Crystal & Space group & Case & Method & Remark & Result \\
\hline
the gas-phase dissociation AlMe(OH) → AlMe + OH & - & - & ωB97M-V//ωB97X-D3(BJ) & not checked against measurements & D_0 3.83 eV \\
rutile TiO$_2$ supercell (16 formula units) containing 1 oxygen vacancy and 2 Al substituting for Ti & - & lowest arrangement found, stress-free, space group Cm, the ideal rutile cell's axes a ≤ b & PBEsol & not checked against measurements; functionals disagree on whether it's polar; undoped rutile TiO2 comes out much too soft; includes local shifts around the defects & mean polar off-centring of titanium along the a axis 0.036 Å; average b-axis polar displacement of titanium atoms 0.036 Å; mean polar displacement Δ_Ti along c 0.035 Å \\
the product complex of the gas-phase ligand exchange MoO2I2 + AlH3 → MoH(O)2I + AlH2I & - & singlet & ωB97M-V//ωB97X-D3(BJ) & not checked against measurements & enthalpy at 298 K with respect to the infinitely separated reactants -160.5 kJ mol⁻¹ \\
WSe2 & P63/mmc & 2H polytype, in tension along [0001], other stresses relaxed & r2SCAN+rVV10 & - & small-strain Young's modulus 47 GPa \\
Zr$_5$Sn$_3$ & P6$_3$/mcm & r2SCAN structure & PBEsol + Boltzmann transport with a constant mean free path & the same calculation in r2SCAN missed its lab check & Hall carrier concentration n$_H$ at 295 K (from the magnitude of the mean R$_H$) 2.91 ×10²² cm⁻³; μ$_{Hall}$/ℓ (T = 295 K, MFP ℓ in nm) 0.747 cm²/(V s) \\
amorphous AlOF & - & reaction Al* + 3 F* + 2 SiBr4(g) → Al vacancy + AlFBr2(g) + 2 SiFBr3(g) at a top Al atom (originally bonded to 4 F and 2 O), in a rebuilt form of the surface, 1.39 nm² cell & HSE06-D3(BJ)//r2SCAN+rVV10 & r2SCAN+rVV10 missed its lab check on which materials etch; one site of one small amorphous model & net reaction energy per atom removed 4.74 eV \\
Si–N bond cleavage in Si(OH)$_3$-NH$_2$ (silicon nitride cluster model) via acid hydrolysis with aqueous H$_3$O⁺ & - & 1 further explicit water, etchant at 1 mol/L, associative path & ωB97M-V/C-PCM//B3LYP-D4 & this method missed its lab check; with so few waters the separated reactants lie too high, so the etchant seems too reactive; ωB97M-V's Si-N barriers are far below those from measured etch rates & Gibbs energy of activation at 25 °C taken as the largest increase from the reactants or any preceding minimum 44.7 kJ mol⁻¹; log10 of the pseudo-first-order Eyring rate constant per bond in s⁻¹ at 25 °C and 1 mol/L etchant 5.0 \\
gaseous Sn(OH)(dmamp) & - & name: (1-dimethylamino-2-methyl-2-propoxo)(hydroxo)tin & ωB97M-V//ωB97X-D3(BJ) & - & E(cation//cation) − E(cation//neutral) -0.51 eV \\
rock salt AlN with Li on 4.17% of the cation sites and Ti on 8.33% of the cation sites & - & stress-free, one quasi-random Al42Ti4Li2N48 cell & HSE06 on r2SCAN+rVV10 geometries & the same calculation in r2SCAN+rVV10 missed its lab check & total energy difference with respect to the wurtzite phase 206.4 meV per formula unit \\
gas-phase dissociation CH2=CMeCOOMe → CH3OC(O)CCH2 + CH3 & - & parent molecule: methyl methacrylate & CCSD(T)//ωB97X-D3(BJ) & not checked against measurements & D_0 4.39 eV \\
B at the coincidence interface of Ir(111) with Si-terminated 3C-SiC(111) & - & one solute atom per 0.77 nm², matched at 4:3 surface cells, rotated by 30°, SiC strained by 1.9% and 1.9% & RPBE & not checked against measurements; an idealized interface, with no sites tried inside the SiC & ΔE$_{seg}$ for the lowest-energy segregation site, bulk Ir interstitial reference (negative = attractive) -1.05 eV \\
O vacancy holding two H in amorphous In-Ga-Zn oxide (In:Ga:Zn = 1:2:1) & - & - & DD-PBE0 & a learned potential made the glass; not checked against measurements & spread (1σ) of the +2/0 defect transition level over sites 0.18 eV; σ of ε(+2/0) over sites, after any downhill hop at each charge 0.23 eV \\
unimolecular decomposition of the free CrO$_2$F$_2$ cation to F + CrO$_2$F⁺ & - & - & ωB97M-V//ωB97X-D3(BJ) & not checked against measurements; unsure, as CCSD(T) disagrees; the double hybrid and the other functionals disagree; spin-contaminated & energy change on dissociation at 0 K 2.82 eV \\
CH3CCHCCH adsorbed on Ni/Si-terminated NiSi(111) & - & - & rev-vdW-DF2 & this method missed its lab check & E$_f$ (vs. CH$_4$(g), H$_2$(g)) 4.40 eV \\
Cu & - & substitutional vanadium impurity & r2SCAN & - & local magnetic moment on the solute atom 2.0 Bohr magnetons; defect-induced magnetic moment change ΔM 2.8 Bohr magnetons \\
otherwise H-terminated Si(110) & - & reaction Ge2H5* → GeH* + GeH4(g) (elimination from an adsorbed fragment; the group's GeH3 leaves with one of its own H atoms) at two bonded surface atoms (Si-Ge2H5 and Si-H), 1.25 nm² cell & transition-state theory on r2SCAN+rVV10 & not checked against measurements; the products lie above the transition state & log10 of the rate constant in s⁻¹ at 400 °C 1.9; log10 of the rate constant in s⁻¹ at 600 °C 4.5; log10 of the rate constant in s⁻¹ at 800 °C 6.2; log10 of the rate constant in s⁻¹ at 1000 °C 7.3 \\
[CrO$_3$F]⁻ anion in water & - & tetrahedral, singlet & B3LYP-D4/C-PCM with 12 explicit outer waters & - & average bond distance r(Cr–F) 1.777 Å; ⟨r(Cr–O$_{oxo}$)⟩ 1.597 Å; number of H-bonds donated to outer-shell waters 0.00; total number of HBs accepted from the outer solvating waters 6 \\
hydroxylated m-ZrO$_2$($\bar{1}$11) with 4.5 bridging OH/nm² & - & tricarbonyl(trimethylenemethane)ruthenium adsorbed on a full inhibitor layer of butanethiol (bound by BuSH + OH* → C4H9S* + H2O; 3.0 per nm²), less one molecule per cell,, 1.33 nm² cell, gas at 10 Pa & transition-state theory on ωB97M-V//r2SCAN+rVV10 & not checked against measurements; with estimated vibrations & log10 θ$_{eq}$ of the intact molecule at 250 °C, neglecting reactions -4.0 \\
Al$_{0.67}$Sc$_{0.33}$N (wurtzite), B content 16.7% of cation sites & - & (0001) film at -3% biaxial strain, one quasi-random Al24Sc16B8N48 cell, lowest unconstrained path found for polarization reversal in 48 formula units & r2SCAN & not checked against measurements; the path passes a structure below both polar states & activation barrier for ferroelectric switching 18.0 meV per formula unit \\
clean cubic TaN(100) in a distorted geometry & - & Cl atom (bonded to Mo, and to Ta of the surface; one of 2 alike) of intact adsorbed MoO2Cl2, coverage 0.65 per nm² & r2SCAN+rVV10 & the thin slab distorts; the surface is metastable, as it has a lower form & Cl–Mo bond length 2.58 Å; d(Cl–Ta_surf) 2.51 Å; z coordinate relative to the highest non-hydrogen atom of the slab without adsorbate 1.8 Å \\
gaseous RuMeCl2 & - & name: dichloro(methyl)ruthenium & CCSD(T)//ωB97X-D3(BJ) & not checked against measurements & IE_v 9.26 eV; vertical electron affinity (VEA) 2.36 eV; EA_ad 2.50 eV; vertical electron detachment energy of the anion 2.63 eV \\
CH$_3$-functionalized a-SiO$_2$ with 4.1 Si-CH$_3$ sites per nm² & - & C atom (bonded to H, O and 2 C) of intact adsorbed AlMe2(OiPr), coverage 0.69 per nm² & r2SCAN ΔSCF on r2SCAN+rVV10 geometries & its lab check passed, but had no case like this; one small patch, and a learned potential made the glass & C 1s core-level binding energy (CLBE, from the surface's pre-adsorption vacuum level, aligned to one measured peak) 291.73 eV \\
slab model of the orthorhombic Pca21 HfO$_2$ (011) surface (free-standing, 8 cation layers) & - & polar axis c, with 1 NH3 taken up on each face per 37 Å² cell & one-shot HSE06 on r2SCAN+rVV10 orbitals and geometries & not checked against measurements; it may have no barrier to the lower form; sensitive to the arrangement of H; only metastable; the k-mesh can miss a band edge & electron affinity from the bulk CBM at the positive polar surface -0.06 eV; EA (bulk band edge, negative polar face) 2.35 eV \\
CCCCC/C54-TiSi$_2$(111) (Si-terminated) & - & - & rev-vdW-DF2 & - & net Bader charge of the adsorbate -5.42 e; adsorption-induced work function change at a coverage of one adsorbate per 1.36 nm² 0.13 eV; largest harmonic frequency of the adsorbed species 1188 cm-1 \\
the reaction RhO(CH2CHCH2)* → RhO* + CH2CHCH2* on Rh(111) & - & - & optB88-vdW//rev-vdW-DF2 & the same calculation in rev-vdW-DF2 missed its lab check & activation energy from the adsorbed reactant 0.67 eV \\
a-Al$_2$O$_3$ (7.2 OH/nm²) & - & reaction Mo(CO)6 → Mo(CO)5* + CO at a full inhibitor layer of acetylacetone (enol) (bound by Hacac + OH* → C5H7O2* + H2O; 3.6 per nm²), less one molecule per cell,, 1.11 nm² cell, gas at 10 Pa & transition-state theory on ωB97M-V//r2SCAN+rVV10 & not checked against measurements; one patch of a glass that a learned potential made; the slab has a lower form; with estimated vibrations & log10 of the net rate per site in s⁻¹ at 150 °C, for this reaction in the absence of competing ones -11.8; log10 of the net rate per site in s⁻¹ at 250 °C, for this reaction in the absence of competing ones -9.4; log10 of the net rate per site in s⁻¹ at 350 °C, for this reaction in the absence of competing ones -7.7 \\
orthorhombic Pca2_1 HfO$_2$ with La and Sc on 6.25% and 6.25% of the cation sites and compensating V_O on 3.12% of the O sites & - & stress-free, one quasi-random Hf28La2Sc2O62 cell & r2SCAN+rVV10 & - & ECN of La 6.3; average length of bonds to La 2.395 Å; ECN of Hf 6.5; average length of bonds to Hf 2.124 Å; ECN of Sc 6.8; average length of bonds to Sc 2.165 Å \\
amorphous Ta2O5 with 4.7 OH per nm² & - & reaction O-H* + MoO2Cl2 → O-MoO2Cl* + HCl at a full inhibitor layer of ethanol (bound by EtOH + OH* → C2H5O* + H2O; 4.7 per nm²), less one molecule per cell,, 1.27 nm² cell & rev-vdW-DF2//r2SCAN+rVV10 & not checked against measurements; one patch of a glass that a learned potential made; the slab has a lower form & net reaction energy with reactants and products at infinite separation 0.08 eV \\
Mo(CH2CHCH2)Cp(CO)2 adsorbed on Mo(111) & - & - & rev-vdW-DF2 & some starts fell apart, so it may be short-lived & adsorption zero-point energy difference, adsorbed minus free state -0.2 eV; net Bader charge of the adsorbate -2.74 e; adsorption-induced work function change at a coverage of one adsorbate per 1.55 nm² -0.50 eV; largest harmonic frequency of the adsorbed species 3161 cm-1 \\
aqueous half-reaction [WO(OH)(H2O)4]²⁺ + e⁻ ⇌ [W(OH)3(H2O)3]⁺ & - & - & ωB97M-V/C-PCM//B3LYP-D4 with no outer waters and a literature proton hydration energy & the same calculation in ωB97M-V/SMD missed its lab check & standard reduction potential E° versus the standard hydrogen electrode 0.33 V \\
alpha-SnO & - & chromium interstitial defect & HSE06 & an unsure finite-size correction; a lower state may be missing; less sure for a partly filled d or f shell; this method missed its lab check & trap level E$_t$ − E$_v$ (+1/0) 0.30 eV; donor ionization energy (+1/0) 0.04 eV \\
monolayer MoS2, after adsorbing 2.9 F per nm² & - & reaction F(g) → F(surface), 1.40 nm² cell & HSE06//r2SCAN+rVV10 & not checked against measurements; a rebuilt layer, which a real surface needn't reach & mean reaction energy between zero coverage and this coverage -1.74 eV \\